compound; space group; functional; remark; r²SCAN adsorption energy difference ΔE_H* − ΔE_S* [eV]
Pd₂PtB; Pnma; DFT (r2SCAN); +1.06 eV and +0.64 eV on other faces; 1.22